{"compound": "B2SbAs", "space_group": "P-4m2", "method": "PET-OMat-S (machine-learned potential)", "bulk modulus B [GPa]": 107}
{"compound": "MgZn2PAs", "space_group": "P3m1", "method": "PET-MAD-S 1.6 (machine-learned potential)", "E_form [eV per atom]": -0.45}